According to PBE+D3(BJ), the (101) surface of Bi₂O₂Se (bismuth oxyselenide) in I4/mmm (3.7-Å-thick slab) (remark: doubtful: it includes the strain energy of another functional's geometry) has an E_surf of 0.57 J/m².
At the PBE+D3(BJ) level, a sheet of Sb₄SeS₅ in Cm (2 layers thick) shows a cleavage energy of 0.36 J/m².
At the DFT-PBE level, the (11-20) surface of In4GaP3Sb2 in R3m (6.4 Å film) shows a calculated smallest direct gap of 0.452 eV.
At the r2SCAN+D3(BJ) level, a sheet of Bi2Sb4Se6Te3 in C2/m (1 layer) shows a heat of formation of -0.19 eV atom⁻¹.
According to DFT-PBEsol, CoMnB₂ in I4̄m2 has a N(E) within ~0.4 eV of E_F of 0.626 states/eV per atom, a spin polarization ratio near the Fermi energy of 24.42 % and a maximum local spin moment of 1.433 Bohr magnetons.
According to HSE06@PBE, a sheet of Ge₂SSe in Pmc2₁ (2 layers thick) (remark: doubtful) has an electron affinity χ of 3.21 eV.
According to HSE06@PBE, a sheet of HfSn3S4Se4 in Pm (2 layers) (remark: doubtful) has an E_vac − E_VBM of 6.40 eV.
According to revPBE, a (100) film of In₃PAsSb (~9 Å thick ({100} of the parent tetragonal lattice)) has an E_vac − E_VBM of 4.61 eV.